{"formula": "a-Ge0.3Se0.26S0.23Sb0.21", "xc": "r2SCAN+rVV10", "remark": "a learned potential made the glass; this method failed its lab check; its conductivities tend to be low", "k_AF (T = 100 K) [W m⁻¹ K⁻¹]": 0.157, "k_AF (T = 150 K) [W m⁻¹ K⁻¹]": 0.168, "k_AF (T = 200 K) [W m⁻¹ K⁻¹]": 0.173, "k_AF (T = 250 K) [W m⁻¹ K⁻¹]": 0.176, "k_AF (T = 400 K) [W m⁻¹ K⁻¹]": 0.179, "k_AF (T = 500 K) [W m⁻¹ K⁻¹]": 0.180}
{"formula": "a-Se0.62Sb0.2Ge0.18", "xc": "r2SCAN+rVV10", "remark": "a learned potential made the glass; this method failed its lab check; its conductivities tend to be low", "k_AF (T = 600 K) [W m⁻¹ K⁻¹]": 0.155}
{"formula": "a-Si0.65Ge0.35Ox", "xc": "r2SCAN+rVV10", "remark": "a learned potential made the glass; this method failed its lab check; its conductivities tend to be low", "k_AF (T = 600 K) [W m⁻¹ K⁻¹]": 0.856}
{"formula": "a-Ta0.53Si0.21Al0.13Ti0.13O2.2", "xc": "r2SCAN+rVV10", "remark": "a learned potential made the glass; this method failed its lab check; its conductivities tend to be low", "k_AF (T = 100 K) [W m⁻¹ K⁻¹]": 0.346, "k_AF (T = 150 K) [W m⁻¹ K⁻¹]": 0.471, "k_AF (T = 200 K) [W m⁻¹ K⁻¹]": 0.563, "k_AF (T = 250 K) [W m⁻¹ K⁻¹]": 0.633, "k_AF (T = 400 K) [W m⁻¹ K⁻¹]": 0.759, "k_AF (T = 500 K) [W m⁻¹ K⁻¹]": 0.804}
{"formula": "a-Si0.83P0.17O2.08", "xc": "r2SCAN+rVV10", "remark": "a learned potential made the glass; this method failed its lab check; its conductivities tend to be low", "k_AF (T = 600 K) [W m⁻¹ K⁻¹]": 1.05}
{"formula": "a-In0.68Sn0.23Si0.09O1.66", "xc": "r2SCAN+rVV10", "remark": "a learned potential made the glass; this method failed its lab check; its conductivities tend to be low", "k_AF (T = 600 K) [W m⁻¹ K⁻¹]": 0.841}
{"formula": "a-Nb0.62Ti0.2Al0.11Si0.07O2.25", "xc": "r2SCAN+rVV10", "remark": "a learned potential made the glass; this method failed its lab check; its conductivities tend to be low", "k_AF (T = 600 K) [W m⁻¹ K⁻¹]": 1.05}
{"formula": "a-SiN (2.854 g/cm3)", "xc": "r2SCAN+rVV10", "remark": "a learned potential made the glass; this method failed its lab check; its conductivities tend to be low", "k_AF (T = 600 K) [W m⁻¹ K⁻¹]": 1.53}
{"formula": "a-Se0.95Ge0.05", "xc": "r2SCAN+rVV10", "remark": "a learned potential made the glass; this method failed its lab check; its conductivities tend to be low", "k_AF (T = 100 K) [W m⁻¹ K⁻¹]": 0.122, "k_AF (T = 150 K) [W m⁻¹ K⁻¹]": 0.128, "k_AF (T = 200 K) [W m⁻¹ K⁻¹]": 0.130, "k_AF (T = 250 K) [W m⁻¹ K⁻¹]": 0.131, "k_AF (T = 400 K) [W m⁻¹ K⁻¹]": 0.132, "k_AF (T = 500 K) [W m⁻¹ K⁻¹]": 0.133}
{"formula": "amorphous As47Te53", "xc": "r2SCAN+rVV10", "remark": "a learned potential made the glass; this method failed its lab check; its conductivities tend to be low", "k_AF (T = 100 K) [W m⁻¹ K⁻¹]": 0.122, "k_AF (T = 150 K) [W m⁻¹ K⁻¹]": 0.127, "k_AF (T = 200 K) [W m⁻¹ K⁻¹]": 0.129, "k_AF (T = 250 K) [W m⁻¹ K⁻¹]": 0.130, "k_AF (T = 400 K) [W m⁻¹ K⁻¹]": 0.131, "k_AF (T = 500 K) [W m⁻¹ K⁻¹]": 0.131}
{"formula": "a-Se0.62Te0.31Ge0.07", "xc": "r2SCAN+rVV10", "remark": "a learned potential made the glass; this method failed its lab check; its conductivities tend to be low", "k_AF (T = 100 K) [W m⁻¹ K⁻¹]": 0.126, "k_AF (T = 150 K) [W m⁻¹ K⁻¹]": 0.131, "k_AF (T = 200 K) [W m⁻¹ K⁻¹]": 0.133, "k_AF (T = 250 K) [W m⁻¹ K⁻¹]": 0.133, "k_AF (T = 400 K) [W m⁻¹ K⁻¹]": 0.134, "k_AF (T = 500 K) [W m⁻¹ K⁻¹]": 0.135}
{"formula": "amorphous Zn38Ga37In25 oxide", "xc": "r2SCAN+rVV10", "remark": "a learned potential made the glass; this method failed its lab check; its conductivities tend to be low", "k_AF (T = 100 K) [W m⁻¹ K⁻¹]": 0.455, "k_AF (T = 150 K) [W m⁻¹ K⁻¹]": 0.586, "k_AF (T = 200 K) [W m⁻¹ K⁻¹]": 0.672, "k_AF (T = 250 K) [W m⁻¹ K⁻¹]": 0.731, "k_AF (T = 400 K) [W m⁻¹ K⁻¹]": 0.820, "k_AF (T = 500 K) [W m⁻¹ K⁻¹]": 0.847}
{"formula": "amorphous C52Si24N14O10 at 2.413 g/cm³", "xc": "r2SCAN+rVV10", "remark": "a learned potential made the glass; this method failed its lab check; its conductivities tend to be low", "k_AF (T = 600 K) [W m⁻¹ K⁻¹]": 1.47}
{"formula": "amorphous hafnium lanthanum oxynitride (Hf0.57La0.43O1.127N0.438)", "xc": "r2SCAN+rVV10", "remark": "a learned potential made the glass; this method failed its lab check; its conductivities tend to be low", "k_AF (T = 100 K) [W m⁻¹ K⁻¹]": 0.394, "k_AF (T = 150 K) [W m⁻¹ K⁻¹]": 0.520, "k_AF (T = 200 K) [W m⁻¹ K⁻¹]": 0.610, "k_AF (T = 250 K) [W m⁻¹ K⁻¹]": 0.673, "k_AF (T = 400 K) [W m⁻¹ K⁻¹]": 0.770, "k_AF (T = 500 K) [W m⁻¹ K⁻¹]": 0.799}
{"formula": "a-Si0.84Mg0.1P0.06O1.93", "xc": "r2SCAN+rVV10", "remark": "a learned potential made the glass; this method failed its lab check; its conductivities tend to be low", "k_AF (T = 100 K) [W m⁻¹ K⁻¹]": 0.430, "k_AF (T = 150 K) [W m⁻¹ K⁻¹]": 0.602, "k_AF (T = 200 K) [W m⁻¹ K⁻¹]": 0.722, "k_AF (T = 250 K) [W m⁻¹ K⁻¹]": 0.809, "k_AF (T = 400 K) [W m⁻¹ K⁻¹]": 0.965, "k_AF (T = 500 K) [W m⁻¹ K⁻¹]": 1.02}
{"formula": "a-Te0.55Sb0.45", "xc": "r2SCAN+rVV10", "remark": "a learned potential made the glass; this method failed its lab check; its conductivities tend to be low", "k_AF (T = 100 K) [W m⁻¹ K⁻¹]": 0.151, "k_AF (T = 150 K) [W m⁻¹ K⁻¹]": 0.157, "k_AF (T = 200 K) [W m⁻¹ K⁻¹]": 0.160, "k_AF (T = 250 K) [W m⁻¹ K⁻¹]": 0.161, "k_AF (T = 400 K) [W m⁻¹ K⁻¹]": 0.162, "k_AF (T = 500 K) [W m⁻¹ K⁻¹]": 0.163}
{"formula": "a-Se0.64Sb0.22Ge0.14", "xc": "r2SCAN+rVV10", "remark": "a learned potential made the glass; this method failed its lab check; its conductivities tend to be low", "k_AF (T = 600 K) [W m⁻¹ K⁻¹]": 0.146}
{"formula": "a-S0.39Ge0.37Sb0.24", "xc": "r2SCAN+rVV10", "remark": "a learned potential made the glass; this method failed its lab check; its conductivities tend to be low", "k_AF (T = 600 K) [W m⁻¹ K⁻¹]": 0.197}
{"formula": "a-Sn0.48Ge0.2In0.16Zn0.16O1.76", "xc": "r2SCAN+rVV10", "remark": "a learned potential made the glass; this method failed its lab check; its conductivities tend to be low", "k_AF (T = 600 K) [W m⁻¹ K⁻¹]": 0.884}
{"formula": "amorphous Si52H48 at 2.115 g/cm³", "xc": "r2SCAN+rVV10", "remark": "a learned potential made the glass; this method failed its lab check; its conductivities tend to be low", "k_AF (T = 100 K) [W m⁻¹ K⁻¹]": 0.348, "k_AF (T = 150 K) [W m⁻¹ K⁻¹]": 0.440, "k_AF (T = 200 K) [W m⁻¹ K⁻¹]": 0.504, "k_AF (T = 250 K) [W m⁻¹ K⁻¹]": 0.550, "k_AF (T = 400 K) [W m⁻¹ K⁻¹]": 0.625, "k_AF (T = 500 K) [W m⁻¹ K⁻¹]": 0.648}
{"formula": "a-Ti0.74Hf0.19Ba0.07O1.93", "xc": "r2SCAN+rVV10", "remark": "a learned potential made the glass; this method failed its lab check; its conductivities tend to be low", "k_AF (T = 100 K) [W m⁻¹ K⁻¹]": 0.422, "k_AF (T = 150 K) [W m⁻¹ K⁻¹]": 0.621, "k_AF (T = 200 K) [W m⁻¹ K⁻¹]": 0.773, "k_AF (T = 250 K) [W m⁻¹ K⁻¹]": 0.884, "k_AF (T = 400 K) [W m⁻¹ K⁻¹]": 1.07, "k_AF (T = 500 K) [W m⁻¹ K⁻¹]": 1.13}
{"formula": "a-Al0.62La0.38Ox", "xc": "r2SCAN+rVV10", "remark": "a learned potential made the glass; this method failed its lab check; its conductivities tend to be low", "k_AF (T = 600 K) [W m⁻¹ K⁻¹]": 1.01}
{"formula": "a-Sb0.37Te0.36Ge0.27", "xc": "r2SCAN+rVV10", "remark": "a learned potential made the glass; this method failed its lab check; its conductivities tend to be low", "k_AF (T = 600 K) [W m⁻¹ K⁻¹]": 0.160}
{"formula": "amorphous Si80Ca20 oxynitride with 52% N", "xc": "r2SCAN+rVV10", "remark": "a learned potential made the glass; this method failed its lab check; its conductivities tend to be low", "k_AF (T = 600 K) [W m⁻¹ K⁻¹]": 1.26}